{"compound": "PtNi5", "space_group": "P-3m1", "system": "(10-10) surface, 6.6 Å film", "method": "HSE06 hybrid DFT", "density of states within about 0.2 eV of the Fermi level [states/eV per atom]": 0.338, "spin polarisation near the Fermi level [%]": -24.66, "largest spin moment on one atom [μB]": 1.243}
{"compound": "CaScHf₂N₄(110) surface", "space_group": "Imma", "system": "4.6 Å film", "method": "r2SCAN meta-GGA", "density of states within about 0.2 eV of the Fermi level [states/eV per atom]": 0.366}
{"compound": "orthorhombic SrNbO₃(100) surface", "system": "5.7 Å film", "method": "HISS", "remark": "doubtful", "density of states within about 0.2 eV of the Fermi level [states/eV per atom]": 0.316}
{"compound": "In₂BiTe(010) surface", "space_group": "Cmcm", "system": "8.9 Å film", "method": "SG4", "remark": "doubtful", "density of states within about 0.2 eV of the Fermi level [states/eV per atom]": 0.417}
{"compound": "MgScPtAu(110) surface", "space_group": "F4̄3m", "system": "6.9 Å film", "method": "HSE06 hybrid DFT", "density of states within about 0.2 eV of the Fermi level [states/eV per atom]": 0.562}
{"compound": "kotulskite (PdTe)", "space_group": "P63/mmc", "system": "(10-10) surface, 7.2 Å film", "method": "GGA-PBEsol", "remark": "doubtful", "density of states within about 0.2 eV of the Fermi level [states/eV per atom]": 0.528}
{"compound": "Ti3MoNi2", "space_group": "P4/mmm", "system": "(110) surface, 6.6 Å film", "method": "r²SCAN+rVV10", "density of states within about 0.2 eV of the Fermi level [states/eV per atom]": 1.135}
{"compound": "AuCu3-type YbTl₃(111) surface", "system": "8.2 Å film", "method": "HSE06 hybrid DFT", "density of states within about 0.2 eV of the Fermi level [states/eV per atom]": 0.515}
{"compound": "Ni₂AuSn₄(112̄0) surface", "space_group": "R3̄m", "system": "8.4 Å film", "method": "HSE06 hybrid DFT", "density of states within about 0.2 eV of the Fermi level [states/eV per atom]": 0.494}
{"compound": "CaIrGaAl", "space_group": "R3m", "method": "HSE06 hybrid DFT", "density of states within about 0.2 eV of the Fermi level [states/eV per atom]": 0.298, "mean Fermi velocity [10⁵ m/s]": 7.151}
{"compound": "CrRu₅Si₄", "space_group": "P4/mmm", "method": "OFR2", "remark": "not the ground state", "density of states within about 0.2 eV of the Fermi level [states/eV per atom]": 0.318, "largest spin moment on one atom [μB]": 2.459}
{"compound": "ZrCuGa", "space_group": "P6̄m2", "method": "DFT-LDA", "density of states within about 0.2 eV of the Fermi level [states/eV per atom]": 0.350}
{"compound": "SmTl", "space_group": "Pm-3m", "method": "GGA-PBEsol", "density of states within about 0.2 eV of the Fermi level [states/eV per atom]": 5.051, "mean Fermi velocity [10⁵ m/s]": 0.774, "spin polarisation near the Fermi level [%]": 88.67, "largest spin moment on one atom [μB]": 5.736}
{"compound": "Ta8Cr", "space_group": "I4/mmm", "method": "r2SCAN meta-GGA", "density of states within about 0.2 eV of the Fermi level [states/eV per atom]": 1.222}
{"compound": "YbRu₂Si₂", "space_group": "I4/mmm", "method": "r2SCAN meta-GGA", "remark": "doubtful", "density of states within about 0.2 eV of the Fermi level [states/eV per atom]": 2.184}
{"compound": "ordered Ba₀.₅Ca₀.₅(101) surface", "space_group": "P4/nmm", "system": "8.3 Å film", "method": "WC", "density of states within about 0.2 eV of the Fermi level [states/eV per atom]": 1.683}